Formula  System  Functional  Remark  Pseudocubic short-axis length [Å]  Intermediate axis length of the pseudocubic unit cell [Å]  Longest pseudocubic lattice constant [Å]
monoclinic (P21/c) HfO2 with Mo on 6.25% of the cation sites and compensating vacancies on 3.12% of the cation sites  stress-free, one quasi-random Hf29Mo2O64 cell  PBEsol  not checked against measurements  5.090  5.169  5.244
polar orthorhombic (Pca21) HfO2 with Ca on 3.12% of the cation sites and compensating vacancies on 1.56% of the O sites  clamped to the polar phase's (001) plane at +1% biaxial strain, in its own lowest orientation, one quasi-random Hf31CaO63 cell  r²SCAN  not checked against measurements  5.014  5.084  5.303
monoclinic HfO2, space group P21/c, with La on 6.25% and Nb on 6.25% of cation sites  fully relaxed, single Hf28La2Nb2O64 SQS  r2SCAN+rVV10  not checked against measurements  5.124  5.219  5.278
monoclinic (P21/c) Hf0.5Zr0.5O2 with Mn on 9.38% of the cation sites and compensating vacancies on 4.69% of the O sites  stress-free, one quasi-random Zr15Hf14Mn3O61 cell  r²SCAN  not checked against measurements  5.152  5.162  5.316
tetragonal (P42/nmc) ZrO2 with Y on 12.5% of the cation sites, Ce on 6.25% of the cation sites and compensating vacancies on 3.12% of the O sites  stress-free, one quasi-random Zr26Y4Ce2O62 cell  r²SCAN  not checked against measurements; the tetragonal cell is distorted, and is tetragonal only on average  5.154  5.170  5.204
V/N co-doped Hf0.5Zr0.5O2 (antipolar o-phase, Pbca, 6.25% V on cation sites, 3.12% N on anion sites)  fully relaxed, single Hf15Zr15V2O62N2 SQS  PBEsol  not checked against measurements  4.988  5.047  5.215
t-HfO2 (P42/nmc)  in-plane cell vectors of the polar phase's (011) plane scaled by -1% biaxial strain, own orientation of lowest energy  LDA  not checked against measurements; the tetragonal cell is distorted, and is tetragonal only on average  5.052  5.053  5.131
antipolar orthorhombic (Pbca) Hf0.5Zr0.5O2 co-doped with 6.25 cat.% Y and 6.25 cat.% Ta  fully relaxed, single Hf14Zr14Y2Ta2O64 SQS  r2SCAN+rVV10  not checked against measurements  5.022  5.076  5.242
t-phase HfO2 (P42/nmc) with 12.5 cation % Si filled layer by layer into adjacent cation planes stacked along [100] of the polar phase  Hf28Si4O64 cell at its equilibrium lattice parameters  PBEsol  not checked against measurements; the tetragonal cell is distorted, and is tetragonal only on average  5.041  5.071  5.122
tetragonal (P42/nmc) Hf0.5Zr0.5O2 with Ce on 12.5% of the cation sites  stress-free, one quasi-random Hf14Zr14Ce4O64 cell  LDA  -  5.065  5.069  5.126
P21/c-phase ZrO2 with 12.5% of cation sites Y, 6.25% of cation sites Si and 3.12% of O sites vacant to compensate charge  fully relaxed, single Zr26Y4Si2O62 SQS  r²SCAN  not checked against measurements; the monoclinic phase is strongly distorted  5.191  5.211  5.398
antipolar orthorhombic (Pbca) ZrO2 doped with 6.25 cat.% Ti  in-plane lattice fixed to the polar phase's (001) plane at +1% biaxial strain, most stable orientation of this phase, one Zr30Ti2O64 special quasirandom structure  PBEsol  not checked against measurements  4.960  5.080  5.301
non-polar orthorhombic HfO2 (space group Pbcn) doped with 6.25 cat.% Ti  in-plane lattice fixed to the polar phase's (111) plane at +1% biaxial strain, most stable orientation of this phase, one Hf30Ti2O64 special quasirandom structure  PBEsol  not checked against measurements  4.966  5.134  5.494
ZrO2 in the tetragonal P42/nmc structure with Ca replacing 3.12% of the cations, charge-balanced by vacancies on 1.56% of the O sites  in-plane lattice fixed to the polar phase's (111) plane at +1% biaxial strain, most stable orientation of this phase, one Zr31CaO63 special quasirandom structure  LDA  not checked against measurements  5.062  5.063  5.142
antipolar Pbca-Hf0.5Zr0.5O2 with 3.12% of the host cations replaced by calcium and 1.56% of the oxygen sites left vacant to compensate  in-plane lattice fixed to the polar phase's (001) plane at +2% biaxial strain, most stable orientation of this phase, one Zr16Hf15CaO63 special quasirandom structure  PBEsol  not checked against measurements  4.940  5.140  5.350
antipolar Pbca-Hf0.5Zr0.5O2 with 6.25% of the host cations replaced by gadolinium and 1.56% of the oxygen sites left vacant to compensate  in-plane lattice fixed to the polar phase's (001) plane at -2% biaxial strain, most stable orientation of this phase, one Hf15Zr15Gd2O63 special quasirandom structure  r²SCAN  not checked against measurements  4.969  5.178  5.278
Al-doped Pbcn HfO2 (6.25 cat.% Al) with compensating O vacancies on 1.56% of O sites  in-plane lattice fixed to the polar phase's (001) plane at -3% biaxial strain, most stable orientation of this phase, one Hf30Al2O63 special quasirandom structure  LDA  not checked against measurements  4.810  5.012  5.651
monoclinic P21/c ZrO2 with 3.12% cation-site Ba doping and 1.56% of O sites vacant for charge compensation  in-plane lattice fixed to the polar phase's (001) plane at +2% biaxial strain, most stable orientation of this phase, one Zr31BaO63 special quasirandom structure  r2SCAN+rVV10  not checked against measurements  5.164  5.167  5.397
monoclinic P21/c Hf0.25Zr0.75O2 with 6.25% cation-site Ba doping and 3.12% of O sites vacant for charge compensation  fully relaxed, single Zr23Hf7Ba2O62 SQS  r2SCAN+rVV10  not checked against measurements  5.100  5.282  5.288
antipolar orthorhombic (Pbca) ZrO2 doped with 6.25 cat.% Si  in-plane lattice fixed to the polar phase's (111) plane at 0% biaxial strain, most stable orientation of this phase, one Zr30Si2O64 special quasirandom structure  r²SCAN  not checked against measurements  5.054  5.091  5.246
tetragonal (P42/nmc) HfO2 with La on 6.25% of the cation sites and Nb on 6.25% of the cation sites  clamped to the polar phase's (001) plane at -2% biaxial strain, in its own lowest orientation, one quasi-random Hf28La2Nb2O64 cell  PBEsol  not checked against measurements; the tetragonal cell is distorted, and is tetragonal only on average  4.955  5.147  5.284
tetragonal (P42/nmc) Hf0.5Zr0.5O2  clamped to the polar phase's (101) plane at -2% biaxial strain, in its own lowest orientation, one quasi-random Hf16Zr16O64 cell  r2SCAN+rVV10  not checked against measurements  4.939  5.090  5.206
HfO2 in the tetragonal P42/nmc phase with 3.12% yttrium and 3.12% tantalum substitution on the cation sublattice  fully relaxed, single Hf30YTaO64 SQS  r2SCAN+rVV10  not checked against measurements  5.053  5.058  5.184
antipolar Pbca Hf0.5Zr0.5O2 co-doped with 6.25% Gd and 3.12% Ce on the cation sublattice and charge-compensated by 1.56% vacancies on the O sublattice  fully relaxed, single Zr15Hf14Gd2CeO63 SQS  r2SCAN+rVV10  not checked against measurements  5.051  5.111  5.260